2H-niobium(IV) sulfide | r2SCAN+rVV10 | density of electronic states at ε<sub>F</sub> 0.63 per eV per atom
ordered K<sub>0.5</sub>Li<sub>0.5</sub>InBr<sub>4</sub> (space group No. 119) | r2SCAN+rVV10 | 3p orbital population per K atom (occupied states) 6.0 | occupied K 3p band center relative to the valence band maximum -11.54 eV | 5s orbital population per In atom (occupied states) 0.9 | occupied In 5s band center relative to the valence band maximum -5.55 eV | 5p orbital population per In atom (occupied states) 1.4 | 4p orbital population per Br atom (occupied states) 5.4
Ca<sub>2</sub>AgAu<sub>3</sub>Ge<sub>4</sub> (space group No. 115) | r²SCAN | reflectivity at 450 nm 39 % | reflectivity at 550 nm 46 % | reflectivity at 633 nm 59 % | reflectivity at 650 nm 60 %
NbMn<sub>2</sub>P<sub>12</sub> (space group No. 15) | r²SCAN | 4d orbital population per Nb atom (occupied states) 4.2 | occupied Nb 4d band center relative to the valence band maximum -2.64 eV | 3d orbital population per Mn atom (occupied states) 6.2 | occupied Mn 3d band center relative to the valence band maximum -1.68 eV | 3p orbital population per P atom (occupied states) 3.4 | occupied P 3p band center relative to the valence band maximum -4.59 eV
yttrium platinum borocarbide (space group No. 139) | r²SCAN | plasma frequency 5.15 eV | root-mean-square Fermi velocity 5.81 ×10⁵ m/s | ρ<sub>0</sub> × λ 12.5 ×10⁻¹⁶ Ω m² | minimum plasma frequency 5.07 eV | Drude plasma energy (maximum over directions) 5.31 eV | resistivity × MFP along the best axis 12.4 ×10⁻¹⁶ Ω m²
Cs<sub>6</sub>Cl<sub>5</sub>F (space group No. 12) | r2SCAN+rVV10 | mean Bader basin volume V<sub>Bader</sub> of Cs 39.2 Å^3 | mean Bader basin volume V<sub>Bader</sub> of Cl 38.9 Å^3 | mean Bader basin volume V<sub>Bader</sub> of F 20.5 Å^3
LaMg3Ge2 (space group C2/m) | r²SCAN | mean net atomic charge of La from Bader analysis 1.38 e | mean net atomic charge of Mg from Bader analysis 1.32 e | mean net atomic charge of Ge from Bader analysis -2.68 e
GdDyH2I4 (space group P-6m2) | r2SCAN+rVV10 shifted to the HSE06 gap | RI (long-wavelength limit) 2.24 | high-frequency dielectric constant 5.00 | RI at 589 nm 2.31 | optical anisotropy Δn in the long-wavelength limit 0.018 | birefringence at 589 nm 0.026 | Abbe's number 22
Co<sub>8</sub>O<sub>2</sub>(TeO<sub>6</sub>)(AsO<sub>4</sub>)<sub>2</sub> (space group No. 14) | r2SCAN+U | mean Bader basin volume V<sub>Bader</sub> of Co 9.8 Å^3 | mean Bader basin volume V<sub>Bader</sub> of As 7.7 Å^3 | mean Bader basin volume V<sub>Bader</sub> of Te 8.5 Å^3 | mean Bader basin volume V<sub>Bader</sub> of O 12.6 Å^3
Rb2TlNbCl6 (space group I4/m) | r2SCAN+rVV10 | magnitude of the Nb spin magnetic moment with spin-orbit coupling 1.24 μB
Ta<sub>3</sub>W<sub>5</sub> (space group No. 229) | r²SCAN (remark: metallic, and in good metals electrons carry most of the heat) | electronic contribution to the thermal conductivity at 300 K (Wiedemann–Franz law) 180 W/(m·K) | ratio of bulk modulus to shear modulus 2.69 | longitudinal speed of sound 4.74 km/s | transverse speed of sound 2.36 km/s | mean sound speed 2.65 km/s | θ<sub>D</sub> 310 K | minimum phonon thermal conductivity 0.81 W/(m·K)
Ba2Au6GeSb (space group C2/m) | r²SCAN | reflectivity at 450 nm 52 % | reflectivity at 550 nm 57 % | reflectivity at 633 nm 61 % | reflectivity at 650 nm 62 %
NiGeSe<sub>3</sub> (space group No. 12) | r2SCAN+rVV10 | electron effective mass along the b axis 0.40 m_0 | electron effective mass at 14° from c* 0.44 m_0 | electron effective mass at 14° from the a axis 1.7 m_0
BiMn<sub>2</sub>SnO<sub>6</sub> (space group No. 1) | HSE06 | maximum absolute site-projected moment within Mn spheres 4.15 μB
BiWO<sub>4</sub> (space group No. 63) | HSE06 | calculated bandgap energy 0.00 eV
CsCdMoF6 (space group Imma) | r2SCAN+U | 2p orbital population per F atom (occupied states) 5.7 | occupied F 2p band center relative to the valence band maximum -4.16 eV